Computed values

Q: What does HSE give for double perovskite Ba₂TmSbO₆ (remark: 4f levels left out)?
A: The computed minimum direct band gap is 5.53 eV, the computed E_g (with SOC) is 5.52 eV and the computed minimum direct band gap with spin-orbit coupling is 5.52 eV.

Q: What does HSE give for Cs₂IrBrCl₅ (I4mm)?
A: The computed minimum direct band gap is 1.38 eV.

Task: estimate the HSE result for Tb₇FeI₁₂ (R3̄) (remark: 4f levels left out).
Answer: computed minimum direct band gap 0.58 eV

Q: What does HSE give for C₁₇H₁₈O₃ (P1̄)?
A: The computed minimum direct band gap is 3.62 eV and the computed E_g (with SOC) is 3.45 eV.

Task: estimate the HSE result for Ba2CoF6 (C2/m).
Answer: computed minimum direct band gap 5.01 eV

Q: What does GW (G0W0@r²SCAN) give for CaYO₂(O₂) (Cm)?
A: The computed minimum direct band gap is 2.71 eV, the renormalisation factor Z at the valence-band maximum is 0.70 and the quasiparticle renormalization factor Z at the CBM is 0.68.

Q: What does r²SCAN+U+rVV10 give for LiTl₂TiBr₆ (C2/m)?
A: The computed minimum direct band gap is 1.76 eV and the computed E_g (with SOC) is 1.54 eV.

Task: estimate the HSE result for NaEuFeH6 (F-43m).
Answer: computed minimum direct band gap 1.70 eV

Q: What does HSE give for Ba₂BiAlO₆ (Fm3̄m)?
A: The computed minimum direct band gap is 1.19 eV, the computed E_g (with SOC) is 1.23 eV and the computed minimum direct band gap with spin-orbit coupling is 1.23 eV.

Task: estimate the HSE result for Y₃TeI₇ (P3m1).
Answer: computed minimum direct band gap 3.00 eV, computed E_g (with SOC) 2.69 eV and computed minimum direct band gap with spin-orbit coupling 2.69 eV

Q: What does r²SCAN+rVV10 give for Cs₂SiSe₂S (C2/m)?
A: The computed minimum direct band gap is 3.07 eV.

Task: estimate the HSE result for C₁₃H₁₀CrO₅S (P1̄).
Answer: computed minimum direct band gap 2.70 eV and computed E_g (with SOC) 2.69 eV